Computed values

Within PBE0-D3(BJ)/SMD//B3LYP-D4, the reaction SiF₃(SiH₂CH₃) + H₂O₂ → SiF₃(OSiH₂CH₃) + H₂O in aqueous solution (in pure water, 1 M undissociated molecules, continuum solvation only) (remark: checked against only a few measurements) is found to have a ΔG_rxn at 25 °C of -521.9 kJ/mol. the reaction H₃PO₄ + Sn(OH)₃(NHSnF₃) → SnF₃(OP(O)(OH)₂) + Sn(OH)₃(NH₂) in aqueous solution (in pure water, 1 M undissociated molecules, continuum solvation only) was studied in ωB97M-V/SMD//B3LYP-D4 (remark: checked against only a few measurements), where its ΔG_rxn at 25 °C equals 12.1 kJ/mol and its Eel(products) − Eel(reactants) equals 15.7 kJ/mol. the aqueous reaction CH3C(O)OOH + SiH2(NH2)(SiH3) → CH3COOH + SiH2(NH2)(OSiH3) (undissociated molecules at 1 mol/L in pure water, no explicit solvent) was studied in PBE0-D3(BJ)/SMD//B3LYP-D4 (remark: checked against only a few measurements), where its ΔG_rxn at 25 °C equals -507.9 kJ/mol. Within ωB97M-V/SMD//B3LYP-D4, the reaction S(O)₂(OH)(OOH) + GeH(OH)(GeH₃)₂ → H₂SO₄ + GeH(OH)(GeH₃)(OGeH₃) in aqueous solution (in pure water, 1 M undissociated molecules, continuum solvation only) (remark: checked against only a few measurements) is found to have a ΔG_rxn at 25 °C of -389.9 kJ/mol and an Eel(products) − Eel(reactants) of -394.9 kJ/mol. the reaction Br₂ + AlCl₂(PH₂)(H₂O) → PH₂Br + AlBrCl₂(H₂O) in aqueous solution (in pure water, 1 M undissociated molecules, continuum solvation only) was studied in DLPNO-CCSD(T)/CBS//B3LYP-D4 plus ωB97M-V/SMD solvation (remark: checked against only a few measurements), where its ΔG_rxn at 25 °C equals -228.1 kJ/mol.